Simulation summary

orthorhombic BaNi₂Ge [Pmmn, #59] / r²SCAN / formation energy per atom -0.39 eV/atom
cubic ScZr₃N₄ [Pm-3m, #221] / r²SCAN / formation energy per atom -2.03 eV/atom
Cu5As2 [Ibam] / r²SCAN / formation energy per atom 0.05 eV/atom
monoclinic RbNbS₅ [P2₁/c, #14] / r2SCANh / formation energy per atom -0.98 eV/atom
rhombohedral Li₂ZrTeO₆ [R3, #146] / HSE06 / formation energy per atom -2.17 eV/atom
Hf2Pd3Zn [P4mm] / r²SCAN / formation energy per atom -0.74 eV/atom
monoclinic Ta₆O [C2/m, #12] / r²SCAN / formation energy per atom -0.62 eV/atom
orthorhombic Y₂BeO₄ [Pnma, #62] / PBEsol / formation energy per atom -3.38 eV/atom
orthorhombic Ca₂Zn₂Si₃ [Cmcm, #63] / r²SCAN / formation energy per atom -0.40 eV/atom
Sc2Ti2O7 [C2/m] / PBEsol / formation energy per atom -3.35 eV/atom
In8Te [I4/mmm] / r²SCAN / formation energy per atom -0.01 eV/atom
orthorhombic MgGeSi [Cmcm, #63] / r²SCAN / formation energy per atom 0.15 eV/atom